Simulation summary

Calculations on a (101) slab of Mg2 Pd1 in I4/mcm, No. 140 (6.3 Å film) with r²SCAN+SOC (remark: doubtful: it includes the strain energy of another functional's geometry) yield a γ_surf of 1.09 J/m2.

Calculations on Cu1 Sc1 Y1 in P4/nmm, No. 129 with r²SCAN+SOC yield an average DOS within approximately ±0.4 eV of the Fermi level of 1.076 states/eV per atom.